Simulation summary

| Crystal | Symmetry | Case | Theory | Result | measured |
|---|---|---|---|---|---|
| Au2RuO5 | Pbam | - | r2SCAN | largest atomic moment 0.79 μB; magnetisation 0.00 T; size of the spin polarisation at Fermi level 0.00 %; lead of parallel spins over the best other order -16 meV per magnetic atom | - |
| LaYFe2Rh2GeSi3 | #99 | double counting: fixed, bands: pbesol, kelvin: 600 | PBEsol+DMFT at 600 K with a fixed double counting | magnetic ions' share of the states at the poorer edge of the gap by DMFT, taken as 0 if there is no gap or a wide band sets it 0.00 % | - |
| W2Mo2Mn3 | #191 | - | r2SCAN | energy of formation 0.11 eV/atom | - |
| ScTi4Co3Pd12 | #160 | - | r2SCAN | energy of formation -0.57 eV/atom | - |
| CuFe2O4 | #74 | - | r²SCAN+U | net moment 0.00 μB/atom | CuFe2O4 (spinel): saturation moment per atom = 0.186 μB |
| Ag2Hg2GeO5 | #4 | - | r²SCAN+rVV10 | net moment 0.00 μB/atom | - |
| Y2PtZrO6 | #12 | - | HSE06 | calculated least direct gap 2.92 eV; calculated band gap with spin-orbit coupling 2.64 eV | - |
| SrCa3Mn4O12 | #26 | - | r2SCAN | bulk modulus 196 GPa | - |